Computed values

1. LaPdCuSn2 (space group P21/m): HSE06 (remark: doubtful: it includes the strain energy of another functional's geometry) formation energy per atom -0.8 eV per atom
2. AuAl (space group P63/mcm): MACE-MPA-0 (machine-learned potential) formation energy per atom -0.3 eV per atom; vs measured: AuAl (phase not stated): formation enthalpy = -18.5 kcal/mol (298 K)
3. Hf6PdGa2 (space group P-62m): SevenNet-l3i5 (machine-learned potential) formation energy per atom -0.4 eV per atom
4. Au2In2BiSb (space group P-4m2): PBEsol formation energy per atom -0.1 eV per atom